| compound | system | theory | remark | thermochemical threshold at 0 K [eV] |
|---|---|---|---|---|
| gas-phase dissociative ionization e⁻ + CoMe(CO)3 → CoMe(CO)2 + CO⁺ + 2 e⁻ | - | B2GP-PLYP-D3(BJ)//ωB97X-D3(BJ) | not checked against measurements; the double hybrid and the other functionals disagree; a ground state's spin is unsure | 16.30 |
| gas-phase dissociative electron attachment e⁻ + SiEt3Cl → SiEt3⁻ + Cl | - | PBE0-D3(BJ)//ωB97X-D3(BJ) | not checked against measurements | 4.12 |
| gas-phase dissociative electron attachment e⁻ + TiF4(NMe3) → TiF3(NMe3)⁻ + F | - | B2GP-PLYP-D3(BJ)//ωB97X-D3(BJ) | not checked against measurements; a ground state's spin is unsure | 5.67 |
| gas-phase ion-pair formation e⁻ + CoMe(CO)4 → Co(CO)4⁺ + CH3⁻ + e⁻ | - | PBE0-D3(BJ)//ωB97X-D3(BJ) | not checked against measurements; the double hybrid and the other functionals disagree; a ground state's spin is unsure | 9.04 |
| gas-phase dissociative ionization e⁻ + SnEt2 → SnEt⁺ + C2H5 + 2 e⁻ | - | CCSD(T)//ωB97X-D3(BJ) | not checked against measurements | 8.90 |
| dissociative electron ionisation of an isolated CrO2(OH) molecule into CrO2⁺, neutral OH and 2 outgoing electrons | - | ωB97M-V//ωB97X-D3(BJ) | not checked against measurements; the double hybrid and the other functionals disagree | 13.71 |
| I-atom loss on electron ionization of gaseous CHI3 (products: CHI2⁺ + I + 2 e⁻) | - | CCSD(T)//ωB97X-D3(BJ) | - | 9.60 |
| the gas-phase dissociative ionization e⁻ + BMe2(NCO) → BMe(NCO)⁺ + CH3 + 2 e⁻ | - | PBE0-D3(BJ)//ωB97X-D3(BJ) | not checked against measurements | 10.57 |
| gas-phase dissociative electron attachment e⁻ + GeHEt3 → GeEt3⁻ + H | - | PBE0-D3(BJ)//ωB97X-D3(BJ) | not checked against measurements | 2.29 |
| gas-phase dissociative ionization e⁻ + SiH3(dmp) → SiH3 + dmp⁺ (rearranged) + 2 e⁻ | dmp: 3-dimethylaminopropyl | CCSD(T)//ωB97X-D3(BJ) | not checked against measurements | 8.58 |
| gas-phase ion-pair dissociation e⁻ + TaO(OH)3 → Ta(OH)3⁺ + O⁻ + e⁻ | - | ωB97M-V//ωB97X-D3(BJ) | not checked against measurements | 12.78 |
| dissociative electron attachment to gas-phase SnH3(NCO) yielding H⁻ and SnH2(NCO) | - | PBE0-D3(BJ)//ωB97X-D3(BJ) | not checked against measurements | 2.44 |
| gas-phase dissociative ionization e⁻ + H2 → H⁺ + H + 2 e⁻ | parent molecule: hydrogen | B2GP-PLYP-D3(BJ)//ωB97X-D3(BJ) | this method's mean absolute error is over its lab check's limit | 17.91 |
| the gas-phase ion-pair formation e⁻ + GeHF2Cl → GeF2Cl⁺ + H⁻ + e⁻ | - | PBE0-D3(BJ)//ωB97X-D3(BJ) | not checked against measurements | 12.22 |
| electron-attachment-induced NH2 loss from gas-phase NiI(NH2) giving NiI⁻ | - | r2SCAN-D4//ωB97X-D3(BJ) | not checked against measurements; a ground state's spin is unsure | 1.57 |
| gas-phase dissociative electron attachment e⁻ + InHMeCl → InHMe⁻ + Cl | - | CCSD(T)//ωB97X-D3(BJ) | not checked against measurements | 2.93 |
| gas-phase dissociative ionization e⁻ + ZnEtCl → ZnCl + C2H5⁺ + 2 e⁻ | - | PBE0-D3(BJ)//ωB97X-D3(BJ) | not checked against measurements | 10.98 |
| the gas-phase dissociative ionization e⁻ + BMeCl2 → BCl2 + CH3⁺ + 2 e⁻ | - | B2GP-PLYP-D3(BJ)//ωB97X-D3(BJ) | not checked against measurements | 14.21 |
| gas-phase ion-pair dissociation e⁻ + SnCl(NH2)2 → Sn(NH2)2⁺ + Cl⁻ + e⁻ | - | ωB97M-V//ωB97X-D3(BJ) | not checked against measurements | 6.97 |
| dissociative electron attachment to gas-phase PtOBr2 yielding O⁻ and PtBr2 | - | PBE0-D3(BJ)//ωB97X-D3(BJ) | not checked against measurements; a ground state's spin is unsure | 1.19 |
| the gas-phase dissociative electron attachment e⁻ + Be(OH) → Be + OH⁻ | - | CCSD(T)//ωB97X-D3(BJ) | not checked against measurements | 2.72 |
| the gas-phase ion-pair formation e⁻ + CoFCl2 → CoFCl⁺ + Cl⁻ + e⁻ | - | CCSD(T)//ωB97X-D3(BJ) | not checked against measurements | 9.22 |
| the gas-phase dissociative ionization e⁻ + InCl3(AsH3) → InCl3 + AsH3⁺ + 2 e⁻ | - | CCSD(T)//ωB97X-D3(BJ) | not checked against measurements | 10.26 |
| gas-phase dissociative electron attachment e⁻ + AlH2(iPr) → AlH2 + iPr⁻ | - | PBE0-D3(BJ)//ωB97X-D3(BJ) | not checked against measurements | 3.23 |